DFT results

(110)-oriented AlCu4Y5 surface (space group P4/mmm, No. 123), d_slab = 7.3 Å / PBEsol / surface energy γ: 1.25 J/m^2
C2P2TiV3 (space group P3m1, No. 156), point defect N_{i}^{0}, 32 atoms per supercell, pure elements as reference / r²SCAN / formation energy E_f: 2.37 eV
(100)-oriented H4K2Pt surface (space group P42/mnm, No. 136), d_slab = 11.1 Å / PBEsol / surface energy γ: 0.23 J/m^2
(11-20)-oriented GeInTe2 surface (space group R-3m, No. 166), d_slab = 4.3 Å / r²SCAN / density of states within about 0.2 eV of the Fermi energy: 0.307 states/eV per atom
Ni2Cu7 (space group P-31m) / PBEsol / bulk modulus: 183 GPa
IrPd2Te6 (space group P-31m) / PBEsol / density of states within about 0.2 eV of the Fermi energy: 0.403 states/eV per atom / Voigt–Reuss–Hill shear modulus: 31.57 GPa / aggregate Young's modulus Y (VRH): 82.02 GPa / C11: 131.8 GPa / C12: 59.45 GPa / C13: 43.86 GPa
ZrSeS (space group Imma) / GFN1-xTB (tight binding) / volume per atom: 25.3 Å^3/atom
CoPt2Rh6, slab model of the (100) surface, thickness ≈ 11 Å, indices referred to the ordered cell, Ru substituted for the outermost Rh / PBEsol / average nearest-neighbor distance ⟨dNN⟩: 2.579 Å / thickness t measured between outermost atomic centres: 9.780 Å / nearest-neighbour distance from a substitution site to the rest of the slab: 2.471 Å